Computed values

Te3Se [C2/m] was studied in HSE06 hybrid DFT, where its mean atomic volume equals 29.0 A^3/atom.

Within HSEsol, chalcopyrite SnMgP2 is found to have a mean atomic volume of 24.5 A^3/atom.